Computed values

[LAK] CaRhO (P42/mmc) (remark: doubtful: it includes the strain energy of another functional's geometry): ΔEf = -1.44 eV atom⁻¹
[SevenNet-l3i5 (machine-learned potential)] HfTiFe8Zn2 (P-4m2), 1/1 SL: ΔEf = -0.20 eV atom⁻¹
[DFT-PBEsol] CsRbMgCdSb2 (Pmm2), 1 + 1 superlattice: ΔEf = -0.50 eV atom⁻¹
[DFT-PBEsol] β-CuCNS (R3m): ΔEf = 0.16 eV atom⁻¹